Formula & Space group & Theory & Debye temperature derived from elastic moduli [K] \\
\hline
CuNCO & Cm & rVV10 & 188.4 \\
LuZnPO & R3̄m & PBEsol & 378.0 \\